DFT results

When a sheet of BiSbTe3 (-0.5% biaxial strain in its plane) is calculated with MACE-MPA-0+D3(BJ) (machine-learned potential), the lowest q = 0 optical phonon frequency ν_opt (minus sign if imaginary) is 43.76 cm-1.

When cubic perovskite CaMoO₃ is calculated with r²SCAN, the lowest q = 0 optical phonon frequency ν_opt (minus sign if imaginary) is -43.90 cm-1.

We ran PET-OMat-S (machine-learned potential) on Cs4PtPd in R-3m and found that its lowest q = 0 optical phonon frequency ν_opt (minus sign if imaginary) is 23.95 cm-1.

When GaInN2 in P3m1 is calculated with r²SCAN, the lowest q = 0 optical phonon frequency ν_opt (minus sign if imaginary) is 107.8 cm-1.

We ran MACE-MPA-0 (machine-learned potential) on NaBaTiBiO₆ in F4̄3m, cubic and found that its lowest q = 0 optical phonon frequency ν_opt (minus sign if imaginary) is -87.33 cm-1.

When SrMgTi₂O₆ in I4mm, tetragonal is calculated with PBE, the lowest q = 0 optical phonon frequency ν_opt (minus sign if imaginary) is -67.77 cm-1, the ⟨ε∞⟩ is 4.300, the n∞ (orientational average) is 2.074 and the double refraction (ne − no) is -0.124.

We ran PET-OMat-S+D3(BJ) (machine-learned potential) on Sb₂STe₂ in R3m, rhombohedral and found that its lowest q = 0 optical phonon frequency ν_opt (minus sign if imaginary) is 46.70 cm-1.

We ran PET-MAD-S 1.6 (machine-learned potential) on ordered Sn₁.₅Ge₁.₅N₄ in R3, rhombohedral and found that its lowest q = 0 optical phonon frequency ν_opt (minus sign if imaginary) is 98.13 cm-1.

When zinc-blende Si₀.₅Ge₀.₅ in F4̄3m, cubic (biaxially strained by +0.5% in the (001) plane) is calculated with Tersoff (force field), the lowest q = 0 optical phonon frequency ν_opt (minus sign if imaginary) is 441.7 cm-1.

We ran PBEsol on MgSnN₂ in R3m, rhombohedral and found that its lowest q = 0 optical phonon frequency ν_opt (minus sign if imaginary) is 119.9 cm-1.

We ran PBEsol on ZrO₂ in P4₂/nmc, tetragonal (under an applied pressure of 8 GPa) and found that its lowest q = 0 optical phonon frequency ν_opt (minus sign if imaginary) is 147.7 cm-1.

We ran rigid-ion Morse (force field) on BaCaTi₂O₆ in P4/mmm, tetragonal (under biaxial strain of +1.5% in the (001) plane, other dimensions fixed) and found that its lowest q = 0 optical phonon frequency ν_opt (minus sign if imaginary) is 82.65 cm-1.

When PtS2 in P-3m1 (+2% biaxial strain in the (0001) plane, other dimensions held) is calculated with PET-MAD-S 1.6+D3(BJ) (machine-learned potential) (remark: doubtful: it relaxed to a cell whose proportions differ from the given one's by over 8%), the lowest q = 0 optical phonon frequency ν_opt (minus sign if imaginary) is 297.4 cm-1.

When AlBN₂ in P3m1, trigonal is calculated with PBEsol, the lowest q = 0 optical phonon frequency ν_opt (minus sign if imaginary) is 301.4 cm-1 and the ⟨ε∞⟩ is 4.941.

We ran LDA on ScGa₃C₃ in P6̄m2, hexagonal and found that its lowest q = 0 optical phonon frequency ν_opt (minus sign if imaginary) is 54.04 cm-1.

We ran PBEsol on HgSnS₂ in P4/mmm, tetragonal and found that its lowest q = 0 optical phonon frequency ν_opt (minus sign if imaginary) is 41.21 cm-1.

When wurtzite ZnTe in P63mc (-2% uniaxial strain along [0001]) is calculated with bond-order (force field), the lowest q = 0 optical phonon frequency ν_opt (minus sign if imaginary) is 61.09 cm-1.

When MgSiN₂ in R3m, rhombohedral is calculated with LDA, the lowest q = 0 optical phonon frequency ν_opt (minus sign if imaginary) is 202.4 cm-1.

When Co₃Cu₃Sn₂ in R3̄m, rhombohedral is calculated with MACE-MPA-0 (machine-learned potential), the lowest q = 0 optical phonon frequency ν_opt (minus sign if imaginary) is 66.49 cm-1.

We ran LDA on MoSSe in P6₃mc, hexagonal (+0.8% uniaxial deformation along [11̄00]) and found that its lowest q = 0 optical phonon frequency ν_opt (minus sign if imaginary) is 31.35 cm-1.

When CuSe in P4/nmm, tetragonal (+1.6% uniaxial deformation along [110]) is calculated with r2SCAN+rVV10, the lowest q = 0 optical phonon frequency ν_opt (minus sign if imaginary) is 101.7 cm-1.

We ran MACE-MPA-0 (machine-learned potential) on cubic SrTiO₃ (at the lattice parameters of BaTiO₃) and found that its lowest q = 0 optical phonon frequency ν_opt (minus sign if imaginary) is -239.8 cm-1.

We ran LDA on a sheet of ZrSe2 and found that its lowest q = 0 optical phonon frequency ν_opt (minus sign if imaginary) is 111.9 cm-1.

When B2CO in P3m1 is calculated with rev-vdW-DF2, the lowest q = 0 optical phonon frequency ν_opt (minus sign if imaginary) is 276.4 cm-1.